H out-diffusion at the (0001) face of ferromagnetic cobalt, most weakly held atom of an adsorbed H layer, 10.5 atoms per nm² (5 per cell), remainder left on the surface, deeper minimum (2.15–4.3 Å) to shallower minimum (≤ 2.15 Å), both lowest-energy sites, tunneling ignored
functional: rev-vdW-DF2 + harmonic transition-state theory
remark: not checked against measurements
common logarithm of the first-order rate constant (s⁻¹) at 200 °C: 6.1
common logarithm of the first-order rate constant (s⁻¹) at 300 °C: 7.3
common logarithm of the first-order rate constant (s⁻¹) at 400 °C: 8.2

4H-silicon carbide in P63mc, Si_C-V_C, both defects at cubic (k) sites of the C sublattice, net magnetic moment 1 μB when the charge is -1 and 0 μB when it is -2
functional: HSE06
remark: the same atoms are lower as another defect; it has rearranged away from the named sites
ΔQ (-1/-2): 6.71 amu^½ Å
maximum ionic displacement between the -1 and -2 charge states: 1.14 angstrom

wet-etch step in which HF in water breaks the Si-O bond of the SiO2 cluster model SiF3-OSiH3, 4 additional explicit water molecules, 1 M etchant, associative mechanism
functional: ωB97M-V/C-PCM//B3LYP-D4
remark: this method missed its lab check
Gibbs free energy of association of the separated reactants into the reactant complex at 25 °C: 30.7 kJ mol⁻¹
ΔG for forming the first intermediate, an adduct, from the separate reactants at 25 °C: 11.0 kJ mol⁻¹
ΔG_TS2 relative to the free reactants (Si-O bond forming, T = 25 °C): 24.9 kJ mol⁻¹
ΔG(IM2) relative to isolated reactants (adduct, T = 25 °C): 22.6 kJ mol⁻¹
relative Gibbs energy of intermediate 3 (adduct, 25 °C, separated reactants = 0): 4.7 kJ mol⁻¹
G(TS4) − G(separated reactants) for Si-O cleavage at 25 °C: 33.9 kJ mol⁻¹

a-Ga2O3, O atom (bonded to 3 Ga; 2.98 Å from the defect) at an O vacancy holding one H (charge -1; as H on metal; the missing O was bonded to 3 Ga; nearest metals Ga at 1.4 Å, Ga at 1.7 Å, Ga at 2.1 Å, Ga at 3.1 Å and Ga at 3.5 Å)
functional: r2SCAN
remark: such values missed their lab check; a learned potential made the glass; metals trap two of the electrons
electric quadrupole coupling constant C_Q of the O-17 nucleus: 5.11 MHz
quadrupolar asymmetry parameter ηQ: 0.64

elementary step SiCl4* → SiCl3* + Cl* on CoSi(100) (Co/Si termination, Si precoverage 13.7 nm⁻²), surface cell area 1.17 nm²
functional: harmonic transition-state theory on RPBE//rev-vdW-DF2
remark: the saddle is mainly another motion than the bond's breaking; may be too fast, as any rise to the separated fragments isn't counted
log10 of the reaction probability per gas-surface collision at 300 °C: -14.0

alpha-quartz SiO2 in P3221, Sn on Si's site next to interstitial O, in its lowest form at each charge
functional: HSE06
remark: the supercell may bias an open shell's anisotropy; not checked against measurements
(+1/0) charge transition level above the VBM at -1.5% hydrostatic volume change: 1.756 eV
(+1/0) charge transition level above the VBM at +1.5% hydrostatic volume change: 1.736 eV
ε(+1/0) − E_VBM at -2% biaxial (001) strain: 1.705 eV
ε(+1/0) − E_VBM at +2% biaxial (001) strain: 1.725 eV
defect level E(+1/0) − Ev in the most stable orientation, uniaxially stressed along [100] to -1% strain: 1.793 eV
defect level E(+1/0) − Ev in the most stable orientation, uniaxially stressed along [100] to +1% strain: 1.767 eV

short-circuited Rh(001)/KNbO3(001)/Rh(001) capacitor with a tetragonal P4mm film, film 16 cation planes thick, bottom/top terminal layers NbO2/KO, fcc Rh electrodes adopting the film's in-plane lattice parameter, abrupt, single-domain, polarization directed toward the upper interface
functional: LDA on r2SCAN+rVV10 geometries
remark: the same calculation in HSE06 missed its lab check; sensitive to the k-mesh; a band edge is near the Fermi level in r2SCAN+rVV10, so carriers may spill into the film
φBn at the interface where P points from the electrode into the film: 0.04 eV
n-type Schottky barrier with polarisation pointing towards the interface: -0.11 eV
φBp at the interface where P points from the electrode into the film: 1.49 eV
hole Schottky barrier height with polarization pointing toward the interface: 1.63 eV

excess Ag atom dissolved in fluorosilicate glass (SiOF) at 7% F, εF = Eg/2, referenced to the VBM
functional: HSE06 on r2SCAN geometries
remark: not checked against measurements; the glass is a bond-switching model
minimum-energy charge state q: 1 e

rhombohedral lanthanum aluminate, point defect B_O
functional: DD-RSH-CAM
remark: r2SCAN misplaces the host's 4f levels; the host's gap may be too wide
(+2/+3) thermodynamic transition level above the valence band edge: 4.37 eV
(+2/+3) thermodynamic transition level below the conduction band edge: 2.05 eV
(−1/+2) thermodynamic transition level above the valence band edge: 4.53 eV
(−1/+2) thermodynamic transition level below the conduction band edge: 1.89 eV
(−2/−1) thermodynamic transition level above the valence band edge: 5.10 eV
(−2/−1) thermodynamic transition level below the conduction band edge: 1.32 eV

gas-phase ligand-exchange TS for MoO2Cl2 + BBr3 → MoO2BrCl + BBr2Cl, reaction step 1 of 2 on the singlet potential energy surface
functional: ωB97X-D3(BJ)
magnitude of the imaginary wavenumber: 130 cm⁻¹
sum of Hirshfeld atomic charges Σq over the fragment from reactant 1: 0.05 e

amorphous oxide with a metal composition of In:Ga:Zn = 1:1:2, Ga atom (bonded to 4 O and 1 H; to 4 O without the defect; 1.76 Å from the defect) at interstitial H (charge -1; as H on metal; nearest metals Zn at 1.6 Å, Ga at 1.8 Å, Zn at 2.9 Å, Ga at 3.0 Å and Ga at 3.3 Å)
functional: HSE06 on r2SCAN geometries
remark: such values missed their lab check; a learned potential made the glass; usually not the lowest form at this charge; includes a lasting rearrangement of the glass
⁷¹Ga C_Q: -11.3 MHz

the gas-phase oxidative addition CoCp(CO) + HBr → CoHCpBr(CO)
functional: ωB97X-D3(BJ)
remark: a species has a lower, rearranged form
d(Br–H) of the broken bond in the product: 2.67 angstrom
Mayer bond order (MBO) of the cleaved Br–H bond in the product: 0.02
d(Co–Br) of the new bond in the product: 2.33 angstrom
product Mayer bond order for the newly created Co–Br bond: 0.90
d(Co–H) of the new bond in the product: 1.44 angstrom
product Mayer bond order for the newly created Co–H bond: 0.81

the gas-phase dissociation MnCp(CO)(PH3) → Mn(CO)(PH3) + Cp
functional: r2SCAN-D4//ωB97X-D3(BJ)
remark: not checked against measurements; a ground state's spin is unsure
bond dissociation energy at 0 K: 3.64 eV

(001)-oriented silicon with a clean 2×1 surface, reaction SiHCl3(g) → SiCl3* + H* (dissociative adsorption) at facing atoms of two dimer rows (bare Si and bare Si), 2.36 nm² supercell
functional: rev-vdW-DF2//r2SCAN+rVV10
remark: not checked against measurements; a bare dimer is flat rather than buckled in some state
adsorption energy prior to reaction (negative values indicate binding): -0.46 eV
reaction energy ΔEr with respect to the isolated reactants: -1.87 eV

wurtzite aluminum nitride in P63mc, point defect W_Al, q = +2, spin 1/2, defects at 1×10²⁶ m⁻³, phonon-electron scattering omitted, mean over crystal directions
functional: PBEsol (partly with r2SCAN force constants) + T-matrix and Boltzmann transport
remark: the same calculation in r2SCAN missed its lab check on dopants that give free carriers; the defect's scattering is probably a little low; leaves out scattering by the defect's spin or reorientation; from a small supercell, whose images affect the defect strongly; the force constants are rough; sensitive to a small gap between the defect's levels
lattice contribution to thermal conductivity at 300 K including boundary scattering with Lb = 20 nm: 25.3 W/m-K
lattice contribution to thermal conductivity at 300 K including boundary scattering with Lb = 100 nm: 46.5 W/m-K
lattice contribution to thermal conductivity at 300 K including boundary scattering with Lb = 1000 nm: 63.4 W/m-K

Al(N(CH3)2)2(iPr-amd) adsorbed on Al-terminated NiAl(100), iPr-amd: N,N'-diisopropylacetamidinate
functional: rev-vdW-DF2
remark: this method missed its lab check on binding energies
adsorption free energy in the harmonic approximation at 200 °C and 10 Pa: -1.10 eV
adsorption free energy in the harmonic approximation at 300 °C and 10 Pa: -0.69 eV
adsorption free energy in the harmonic approximation at 400 °C and 10 Pa: -0.30 eV